Computed values

Task: estimate the r²SCAN+rVV10 result for the (10-10) surface of Cu2InAlO4 (space group P-3m1) (5.4 Å film).
Answer: calculated band gap 0.86 eV